[r²SCAN] amorphous Ga-Zn-O with Ga:Zn = 1:2, O atom (bonded to 2 Ga and 1 Zn at 1.86 to 1.98 Å), no defects, quench #4 (remark: such values missed their lab check; a learned potential made the glass): quadrupole coupling C_Q of ¹⁷O = 4.37 MHz, field-gradient asymmetry η = 0.84
[HSE06 on r2SCAN geometries] amorphous Ga-Zn-O with Ga:Zn = 5:1, O atom (bonded to 3 Ga; 3.15 Å from the defect) at an O vacancy holding one H (charge +1; as H on metal; the missing O was bonded to 2 Ga and 1 Zn; nearest metals Ga at 2.0 Å, Ga at 2.0 Å, Zn at 2.6 Å, Ga at 3.1 Å and Ga at 3.3 Å) (remark: such values missed their lab check; a learned potential made the glass): quadrupole coupling C_Q of ¹⁷O = 4.51 MHz
[r²SCAN] amorphous multicomponent oxide with In, Ga and Zn cations in a mole ratio of 2:1:1, O atom (bonded to 1 In, 1 Ga and 1 Zn; 3.44 Å from the defect) at interstitial H (charge +1; as a hydroxyl; nearest metals Zn at 2.6 Å, In at 2.7 Å, In at 3.0 Å, In at 3.0 Å and In at 3.0 Å) (remark: such values missed their lab check; a learned potential made the glass; includes a lasting rearrangement of the glass): quadrupole coupling C_Q of ¹⁷O = 5.61 MHz, field-gradient asymmetry η = 0.40
[HSE06 on r2SCAN geometries] amorphous multicomponent oxide with In, Ga and Zn cations in a mole ratio of 1:2:1, O atom (bonded to 1 In, 1 Ga and 1 Zn; 3.68 Å from the defect) at an O vacancy holding two H (charge 0; as two H on metals; the missing O was bonded to 2 Ga and 1 Zn; nearest metals Ga at 1.7 Å, Zn at 2.6 Å, Ga at 2.6 Å, Ga at 3.1 Å and Ga at 3.1 Å) (remark: such values missed their lab check; a learned potential made the glass; includes a lasting rearrangement of the glass): quadrupole coupling C_Q of ¹⁷O = 6.47 MHz
[LAK on r2SCAN geometries] amorphous multicomponent oxide with In, Ga and Zn cations in a mole ratio of 2:3:1, O atom (bonded to 3 Ga and 1 Zn; to 2 Ga and 1 Zn without the defect; 3.14 Å from the defect) at an O vacancy holding one H (charge -1; as H on metal; the missing O was bonded to 1 In, 2 Ga and 1 Zn; nearest metals Zn at 1.6 Å, Ga at 2.0 Å, Ga at 2.1 Å, In at 2.5 Å and Ga at 2.9 Å) (remark: such values missed their lab check; a learned potential made the glass; it may ionize in a larger cell; metals trap two of the electrons, and in HSE06 such forms are almost never as stable as charge +1): quadrupole coupling C_Q of ¹⁷O = -2.43 MHz
[HSE06 on r2SCAN geometries] amorphous In-Ga oxide (In:Ga = 1:5), O atom (bonded to 3 Ga; 3.56 Å from the defect) at an O vacancy holding two H (charge +2; as one H on metal and a hydroxyl; the missing O was bonded to 1 In and 2 Ga; nearest metals Ga at 1.8 Å, Ga at 1.9 Å, In at 2.5 Å, Ga at 3.2 Å and Ga at 3.6 Å) (remark: such values missed their lab check; a learned potential made the glass): quadrupole coupling C_Q of ¹⁷O = 5.64 MHz
[HSE06 on r2SCAN geometries] amorphous In-Ga-O with In:Ga = 1:1, O atom (bonded to 3 In; 3.90 Å from the defect) at interstitial H (charge -1; as H on metal; nearest metals In at 1.8 Å, In at 2.1 Å, In at 3.1 Å, Ga at 3.3 Å and Ga at 3.3 Å) (remark: such values missed their lab check; a learned potential made the glass; usually not the lowest form at this charge; includes a lasting rearrangement of the glass): quadrupole coupling C_Q of ¹⁷O = 4.34 MHz
[r²SCAN] amorphous In-Ga-O with In:Ga = 2:1, O atom (bonded to 3 In; 3.87 Å from the defect) at an O vacancy (charge +2; the missing O was bonded to 1 In and 2 Ga; nearest metals Ga at 2.6 Å, In at 2.7 Å, In at 2.9 Å, Ga at 2.9 Å and Ga at 3.5 Å) (remark: such values missed their lab check; a learned potential made the glass; includes a lasting rearrangement of the glass): quadrupole coupling C_Q of ¹⁷O = 4.33 MHz, field-gradient asymmetry η = 0.62